Calculated properties

[DFT-r2SCAN] Be2Ta3 (P4/mbm): modulus of rigidity = 115 GPa
[strained cells' levels (r2SCAN, without spin-orbit coupling)] ZnGaPS (R3m): deformation potential constant for holes = 3.0 eV
[Boltzmann equation in the hybrid HSE06, with Cr's mass set to 69.7] β-CrPO4, temperature: 300, mass of: Cr, mass: 69.7: HSE06-BTE average phonon linewidth normalized by frequency at 300 K with mass substitution on one element = 0.81 %, relative coherence contribution to the lattice thermal conductivity at 300 K (BTE, HSE06, mass of one element modified) = 0.73 %, HSE06-BTE ratio of four-phonon to total scattering for heat-conducting modes at T = 300 K, with the mass of one atomic species altered = 2.6 %, median mean free path for heat conduction at 300 K from the phonon Boltzmann equation with HSE06 and a modified mass for one element = 88.5 nm
[r2SCAN+rVV10] In4SnSe8 (P-4), temperature: 300, grain: 20: lattice thermal conductivity along the c axis at 300 K (BTE, r2SCAN) = 1.30 W/(m·K)
[r2SCAN+rVV10] Bi3Pt2Sb (Pm): density ρ = 12.26 g cm⁻³, cohesive energy per atom = 4.10 eV per atom, total DOS at the Fermi energy = 0.371 per eV per atom
[DFT-r2SCAN] Ti2CaS4 (P-1): formation enthalpy = -1.8 eV per atom
[r2SCAN+U] V2CuBaO7 (Pnma): density ρ = 4.43 g cm⁻³, E_hull (compound itself excluded from the hull) = -3 meV atom⁻¹
[DFT-r2SCAN] Sc5O7(001) slab (C2/m): E_surf = 1.2 J/m²
[DFT-r2SCAN] C2N2(012) slab (Pbca): E_surf = 0.1 J/m²
[DFT-r2SCAN] BeLuGe(11-22) slab (P-6m2): E_surf = 1.6 J/m²
[r2SCAN+rVV10] Ga2GeSe(101) slab (I-42d) (remark: may be polar): E_surf = 0.9 J/m²
[DFT-PBEsol] Ag3O (P-31m), wavelength: 633, thickness: 10: minimum plasma energy over polarizations = 2.22 eV, middle principal plasma frequency normalised by the highest = 0.77, optical reflectivity at a wavelength of 633 nm = 42 %, −Re(ε)/Im(ε) at a wavelength of 633 nm = 0.00, color coordinate L* = 73, a* value = -5
[r2SCAN+U] 2H delafossite AlAgO2: magnetization M = 0.0 Bohr magnetons per atom
[DFT-r2SCAN] NiPrAs (P6_3/mmc): density ρ = 7.60 g cm⁻³, E_hull (compound itself excluded from the hull) = 52 meV atom⁻¹, total DOS at the Fermi energy = 0.52 per eV per atom
[phonons alone in r2SCAN, at 300 K] AlRh2Ca2 (C2/c), spin-orbit: if heavy: intrinsic (phonon-limited) resistivity ρ at 300 K = 22.22 micro-ohm cm, electron mean free path at 300 K = 10.2 nm
[phonons alone in r2SCAN, at 300 K] Nb3Se4 (P6_3/m): r2SCAN electron mean free path at 300 K, including any spin-orbit correction = 1.3 nm, phonon-limited electrical resistivity at 300 K (r2SCAN, including any spin-orbit correction) = 393.27 micro-ohm cm
[Boltzmann equation in the hybrid HSE06] ilmenite-type LiAsO3 (R-3): off-diagonal fraction κ_OD/κ_L at 300 K from phonon Boltzmann transport at the HSE06 level = 2.00 %, κ_L,max/κ_L,min at 300 K (HSE06, BTE) = 5.10, κ_L along the lowest-κ direction at 300 K (HSE06, BTE) = 5.94 W/(m·K), mean relative phonon linewidth at 300 K (BTE, HSE06) = 1.50 %, HSE06 lattice thermal conductivity κ_lat at 300 K, averaged over x, y and z = 22.19 W/(m·K)
[r2SCAN+U] FeMg4O5 (C2/m): formation enthalpy = -2.7 eV per atom
[Boltzmann equation in r2SCAN, with Cr's mass set to 115] CrIn3O6 (R-3), temperature: 300, grain: 20, mass of: Cr, mass: 115.0: r²SCAN BTE mode-averaged phonon linewidth normalized by frequency at 300 K with mass substitution on one element = 1.45 %, coherence fraction κ_C/(κ_P + κ_C) at 300 K from r2SCAN BTE calculations with one element's mass modified = 3.31 %, r2SCAN BTE 4ph share of heat-carrying phonon scattering at T = 300 K with mass substitution on one element = 3.4 %, phonon mean free path at 50% cumulative lattice thermal conductivity at 300 K (BTE, r2SCAN, one element's mass changed) = 136.5 nm
[DFT-r2SCAN] RbIn3O5 (Pnma), (001) surface: E_surf = 0.9 J/m²
[r2SCAN+rVV10] Ca4Au5Ge3 (Cm): density ρ = 8.98 g cm⁻³, E_hull (compound itself excluded from the hull) = 1 meV atom⁻¹, cohesive energy per atom = 4.10 eV per atom, total DOS at the Fermi energy = 0.35 per eV per atom
[DFT-r2SCAN] Pt2NiGe (P4/mmm): theoretical electronic band gap = 0.0 eV
[DFT-r2SCAN] Ni3InGe2 (P6/mmm), (20-21) surface, no spin: E_vac − E_F = 4.7 eV
[DFT-r2SCAN] Mg2Pt3O8 (P63mc): density ρ = 8.57 g cm⁻³, E_hull (compound itself excluded from the hull) = 25 meV atom⁻¹, cohesive energy per atom = 4.67 eV per atom